Calculated properties

4H-silicon carbide, silver-for-silicon substitution (Ag_{Si}), 4H polytype, charge +1, spin 1, on the hexagonal site of Si, about C1 symmetry, nucleus: Ag with 4 C at 2.12 to 2.15 Å, part of the defect, 2.14 Å from the atom with the most spin
functional: DD-PBE0 on HSE06 geometries
remark: transition-metal guests' couplings missed their lab check; the orbital term is left out, and may be large
¹⁰⁷Ag dipolar hyperfine coupling T (A∥ = a_iso + 2T): 9.88 MHz